We ran HSE06+D3(BJ) on neutral Se_i in ordered Hf0.8Ti0.2S0.8Se1.2 in P3m1, #156 (45-atom cell) and found that its calculated largest eigenvalue gap in the neighborhood of the Fermi level is 0.587 eV and its calculated energy separation between the highest filled and lowest empty states is 0.587 eV. When MoW3Pt8 in Immm is calculated with r2SCAN, the ρ is 19.85 g/cm3, the avg. NN distance r_NN is 2.609 angstrom, the cell parameter a is 4.462 angstrom, the unit-cell parameter b is 7.730 angstrom, the lattice constant c is 10.71 angstrom and the average distance d_avg from Mo to the 14 nearest atoms is 2.871 angstrom. We ran HSE06 on a neutral H interstitial in Nb3Ru in Fm-3m (32-atom cell) and found that its density of states within about 0.4 eV of the Fermi energy is 0.484 states/eV per atom. We ran PBEsol on O_C in Hf2Ti2CN3 in P4/mmm, #123 (1 in 4) and found that its energy of substitution is -3.73 eV. When Y2AuCuSi2 in P-6m2, #187 is calculated with r2SCAN, the density of states within about 0.4 eV of the Fermi energy is 0.422 states/eV per atom. We ran SOGGA on Ba6Zn6Ge3SnSi2 in P-62m, #189 (remark: doubtful: it includes the strain energy of another functional's geometry) and found that its E_form is -0.45 eV atom⁻¹. When Zn_Mg in BaCaMgAu2 in I-4m2, #119 (1 in 5) is calculated with HSE06, the density of states within about 0.4 eV of the Fermi energy is 0.518 states/eV per atom. We ran r2SCAN on AgLiCdSiSe3S in P1 and found that its volume is 23.8 Å³/atom.